Simulation summary

Calculations on a single Ni adatom at a densely packed step edge of V(110) with transition-state theory on RPBE with PBEsol's prefactor (remark: the same calculation in r2SCAN+rVV10 missed its lab check on barriers; the adatom is metastable, as it's lower once it enters or rearranges the surface; the prefactor is assumed, and may be tenfold off) yield a kex,down per path (T = 25 °C) of 290000 s⁻¹, a kex,down per path (T = 100 °C) of 6.9e+06 s⁻¹, a kex,down per path (T = 250 °C) of 2.6e+08 s⁻¹ and a kex,down per path (T = 400 °C) of 1.9e+09 s⁻¹. With DFT (r2SCAN), we obtain for a Se vacancy defect in zinc selenide (total magnetic moment 0 μB for q = +2 and 1 μB for q = +1) (remark: one charge is never the lowest (negative U); one vibration describes it poorly; such barriers missed their lab check, and real ones can be far lower) a classical activation energy for hole capture at charge +1, from the CC diagram of 0.06 eV. Calculations on an Ir-on-Ge substitution in zinc-blende GeSi with hybrid DFT (HSE06) (remark: not converged with the cell's size; unreliable, as a larger cell changes the relaxation energy greatly) yield a reorganization energy for hole capture by the q = -1 defect of 0.29 eV. Calculations on a Si-on-B substitution in c-boron nitride (total magnetic moment 1 μB for q = 0 and 0 μB for q = -1) with hybrid DFT (HSE06) (remark: one charge is never the lowest (negative U); from an extrapolated curve; such values missed their lab check) yield a Franck–Condon relaxation energy in charge state -1 after a vertical transition from charge state 0 of 3.56 eV and a dimensionless Huang–Rhys coupling constant S for the defect relaxing in charge state -1 from its charge 0 geometry of 37. Calculations on the overall reaction TiI4(g) + 4 SiH3CH3(g) = TiSi2(s) + 2 SiI2(g) + 4 H2(g) + 4 CH4(g) with r²SCAN+rVV10//rev-vdW-DF2 (remark: this method missed its lab check, putting depositions too far uphill) yield an electronic contribution to the reaction energy of 2.06 eV, a thermodynamic driving force as ΔG of reaction at 200 °C, each gas at 1 bar of -0.64 eV, a thermodynamic driving force as ΔG of reaction at 300 °C, each gas at 1 bar of -1.19 eV and a thermodynamic driving force as ΔG of reaction at 400 °C, each gas at 1 bar of -1.74 eV. With HSE06 + transition-state theory with a kT/h prefactor, we obtain for V_O near the interface of SiO2 on Si0.75Ge0.25(001), Si0.75Ge0.25 lattice-matched in plane to Si (5.7 Å into the amorphous SiO2 from interface 1, total charge 0, reaction: Si-Si + HCl → Si-Cl + H-Si) (remark: one path at one site in one model; an end point may not be fully relaxed; may include a change elsewhere in the stack; more than one step, with one saddle converged; the reactants have a lower arrangement; not checked against measurements) a log10(kf/s⁻¹) with zero-point energy correction at 125 °C of -3.8 and a log10(kf/s⁻¹) with zero-point energy correction at 400 °C of 3.3. With PBEsol molecular dynamics, we obtain for one impact of a neutral 5 eV H atom on β-Si3N4(0001) (clean, reconstructed surface) (along the normal, targeting a point 0.1 Å from the highest Si, on a line 0.10 Å from Si 0.6 Å below the top and 1.66 Å from N at the top, slab at 0 K) (remark: not checked against measurements; one trajectory, not a mean) a no. of slab bonds still broken at the end of 0.00. Calculations on inward diffusion of N at the ferromagnetic Co(0001) surface (the most weakly bound atom of an adsorbed layer of 4.2 N atoms/nm² (2 per cell), with the others left on the surface, from its most stable site on the surface to that up to 2.15 Å deep) with RPBE + harmonic transition-state theory on rescaled rev-vdW-DF2 geometries and vibrations (remark: not checked against measurements; a lower route may have been missed) yield a log₁₀[k(200 °C)/s⁻¹] of -2.1, a log₁₀[k(300 °C)/s⁻¹] of 0.5 and a log₁₀[k(400 °C)/s⁻¹] of 2.4. With LC-ωPBE-D3(BJ)/SMD//B3LYP-D4, we obtain for F⁻ attack on a Si(OSiH3)F2-OSiH3 cluster representing SiO2 with Si–O bond rupture in aqueous medium (1 explicit waters beyond the reactants, c(etchant) = 1 mol/L, associative) (remark: this method missed its lab check; with so few waters the separated reactants lie too high, so the etchant seems too reactive) a Gibbs free energy of the reactant complex relative to the separated reactants at 25 °C of 32.7 kJ mol⁻¹, a ΔG‡(TS1) vs. separated reactants (Si–F formation, 25 °C) of 38.3 kJ mol⁻¹, a G_rel of the 1st intermediate (adduct, T = 25 °C, referenced to separated reactants) of -43.9 kJ mol⁻¹, a ΔG of the second intermediate vs. separated reactants (adduct, 25 °C) of -13.0 kJ mol⁻¹, a G_rel of the 3rd TS (Si–O bond scission with H transfer, T = 25 °C, zero at isolated reactants) of 40.0 kJ mol⁻¹ and a Gibbs free energy change from the separated reactants to the product complex at 25 °C of -34.1 kJ mol⁻¹. With hybrid DFT (HSE06), we obtain for the Ir interstitial in 4H-silicon carbide (space group P63mc, no. 186) (4H polytype, charge 0, spin 1/2, about C1 symmetry, nucleus: Si with 4 C at 1.80 to 1.89 Å, 5.38 Å from the atom with the most spin) an atomic spin population (Voronoi partitioning) of 0.006 electrons, an integrated s spin density inside the atomic PAW sphere of 0.002 electrons, a p-orbital spin population in the atom's PAW sphere of 0.003 electrons and an atomic d spin population ρd (PAW sphere) of 0.001 electrons. With HSE06 on r²SCAN geometries, we obtain for an In atom (bonded to 5 O; 3.11 Å from the defect) at interstitial H (charge +1; as a hydroxyl; nearest metals Zn at 2.5 Å, In at 2.6 Å, In at 2.7 Å, Zn at 2.9 Å and In at 3.1 Å) in amorphous In-Ga-Zn oxide (In:Ga:Zn = 2:1:2) (remark: such values missed their lab check, which had only other elements; a learned potential made the glass) a nuclear quadrupole interaction constant C_Q(¹¹⁵In) of 169 MHz. With harmonic transition-state theory on optB88-vdW//rev-vdW-DF2, we obtain for the reaction Rh(hfac)(CO)2* → Rh(CO)2* + hfac* on Rh(211) precovered with 11.2 B per nm² (1.78 nm² cell, hfac: hexafluoroacetylacetonate) (remark: the same calculation in rev-vdW-DF2 missed its lab check on clean surfaces' barriers; the surface itself rearranges; DFT didn't follow the whole path; may be too fast, as any rise to the separated fragments isn't counted) a log10 k_fwd (s⁻¹) at 200 °C of 4.7, a log10 k_fwd (s⁻¹) at 300 °C of 6.2, a log10 k_fwd (s⁻¹) at 400 °C of 7.3 and a log10 of the fraction of gas-phase collisions with the surface that lead to reaction at 300 °C of 0.0. With LAK on r²SCAN geometries, we obtain for an O atom (bonded to 3 In; 2.71 Å from the defect) at an O vacancy (charge 0; the missing O was bonded to 4 In; nearest metals In at 1.5 Å, In at 1.9 Å, In at 2.4 Å, In at 2.6 Å and In at 3.7 Å) in amorphous indium gallium zinc oxide with an atomic ratio of In:Ga:Zn = 10:1:1 (remark: such values missed their lab check; a learned potential made the glass; includes a lasting rearrangement of the glass) a C_Q(¹⁷O) of 3.94 MHz. Calculations on one Pb atom on free-standing monolayer 1H-WSe2 with two neighbouring Se vacancies in the upper face with HSE06+rVV10 on r²SCAN+rVV10 geometries (remark: not checked against measurements) yield an Ea for penetration of the sheet from above, from the landing site of 6.07 eV and a ΔE‡ for upward passage through the sheet, relative to the landing site on the lower face of 3.76 eV. With r²SCAN+rVV10, we obtain for the reaction H* + H* → H2(g) (recombinative desorption) at two top atoms that face each other across a trough (Ge-H and Ge-H) on H-covered Ge(110) (lateral cell area of 1.36 nm²) a zero-point correction to the activation barrier of -0.08 eV and a ZPE contribution to the reaction energy, taken to the separated products of -0.14 eV. Calculations on Ca adatom on free-standing O-doped 1H-TaS2 monolayer (one upper-face S replaced by O) with rev-vdW-DF2 (remark: the same calculation in r2SCAN+rVV10 missed its lab check) yield a binding energy at the most stable site, relative to the free atom (positive = bound) of 5.30 eV, a transition-state energy for penetration relative to the free atom of 0.07 eV, a lowest-energy-site energy with respect to bulk calcium of -3.44 eV, an energy at the through-sheet saddle point with respect to bulk calcium of 1.93 eV, a ΔE at the most stable site, relative to an adatom on the defect-free sheet of -0.50 eV and a saddle-point energy for permeation through the sheet, relative to an adatom on the pristine sheet of 4.87 eV.